DFT results

Ca$_3$Ru$_2$O$_7$ [I4/mmm, tetragonal]
functional: optB88-vdW
magnetic moment: 0.32 μB per atom